Simulation summary

HISS gives a Si dangling bond (backed by two Si and one Ge, a model of the Pb1 centre) near the interface of SiO2 on strained Si0.75Ge0.25(001), lattice-matched in-plane to Si (1.0 Å into the Si0.75Ge0.25 from interface 1, total charge 0, reaction: Si-H + NH3 → Si-NH2 + H2) (remark: one path at one site in one model; the bonds that change differ from those named; an end point may not be fully relaxed; not checked against measurements) a reverse barrier of 1.83 eV. r2SCAN+rVV10 gives one Y adatom on free-standing 1L 1H-MoS2 with one substitutional Re (Re_Mo) (at the transition state for passing through) a shortest Y-Mo distance of 2.92 Å and a deformation energy of the sheet of 8.47 eV. r2SCAN-D4/SMD//B3LYP-D4 gives H3PO4-promoted hydrolysis of the Si-O linkage of Si(OH)2F-OH in water (3 further explicit waters, etchant at 1 mol/L, associative path) (remark: this method missed its lab check; the change with temperature is unreliable) a log10 of the Eyring rate per bond in s⁻¹ (80 °C, 1 mol/L of etchant) of 4.4 and a log10 of the Eyring rate per bond in s⁻¹ (160 °C, 1 mol/L of etchant) of 3.8. vdW-DF2 gives CF2 adsorbed on bare Re(0001) (coverage 0.95 per nm², reacted: split into CF (on Re) and F (on Re), 1 C-F bond opened) (remark: the same calculation in r2SCAN+rVV10 missed its lab check; other products may be lower) a reactive adsorption energy from the gas (negative if exothermic) of -3.35 eV. r2SCAN with half a core hole predicts that an O atom (neighbours Ga at 1.84 Å (which has 4 O), Zn at 1.98 Å (4 O), Ga at 2.01 Å (5 O), Zn at 2.16 Å (5 O)) in amorphous In-Ga-Zn oxide (In:Ga:Zn = 1:3:2) (defect-free, quenched sample 6, 1 eV broadening, energy scale calibrated to ZnO's measured peak) (remark: such values missed their lab check; a learned potential made the glass) has an onset of the O K-edge absorption (where the cross-section reaches 0.25 Mb) of 532.93 eV, a centroid of the O K-edge absorption (over 528 to 548 eV) of 539.14 eV, a peak energy of the O K-edge absorption (1st of 3 peaks) of 535.7 eV, a peak energy of the O K-edge absorption (2nd of 3 peaks) of 541.4 eV and a peak energy of the O K-edge absorption (3rd of 3 peaks) of 545.6 eV. r2SCAN+rVV10 gives a surface As atom (bonded to H and 3 In; 0.4 Å below the adsorbate-free surface's top heavy atom) beside the adsorbed product of the step H2S → SH* + H* (H2S dissociates at a bond to H) on bare InAs(110) (coverage 0.64 per nm²) (remark: the product may have lower forms) a bond length As-H of 1.51 Å, a shortest bond length As-In of 2.63 Å and a longest bond length As-In of 2.75 Å. ωB97M-V//ωB97X-D3(BJ) predicts that the gas-phase ligand exchange Pt(MeCp)(CH3)3 + Zn(C2H5)2 → Pt(C2H5)(MeCp)(CH3)2 + Zn(C2H5)(CH3) (remark: not checked against measurements) has a Gibbs energy of reaction at 100 °C and 1 bar of -20.3 kJ/mol, a Gibbs energy of reaction at 200 °C and 1 bar of -20.3 kJ/mol, a Gibbs energy of reaction at 300 °C and 1 bar of -20.4 kJ/mol and a Gibbs energy of reaction at 400 °C and 1 bar of -20.5 kJ/mol. r2SCAN meta-GGA predicts that an O atom (bonded to 1 In, 1 Ga and 2 Zn; 2.91 Å from the defect) at an O vacancy with one H 2.7 Å away (charge -1; as H on metal; the missing O was bonded to 1 In and 3 Zn; the metals nearest to the vacant site are In at 1.4 Å, Zn at 2.2 Å, Zn at 2.4 Å, Zn at 3.0 Å and In at 3.2 Å) in InGaZnO4 in the amorphous phase (remark: not checked against measurements; a learned potential made the glass; metals trap two of the electrons, and in HSE06 such forms are almost never as stable as charge +1; includes a lasting rearrangement of the glass; without the cell's charged background, about 0.2 eV higher per unit of positive charge; with the core hole its sign may differ) has an initial-state O 1s binding-energy shift (relative to its element's mean in the defect-free film) of 0.19 eV and an initial-state O 1s binding-energy shift (relative to the same atom without the defect) of 0.06 eV.